{"compound": "the gas-phase dissociation RhCp(CO)(N2) → RhCp(CO) + N2", "method": "PBE0-D3(BJ)//ωB97X-D3(BJ)", "remark": "not checked against measurements; a ground state's spin is unsure", "energy required to break the bond at T = 0 K [eV]": 1.16}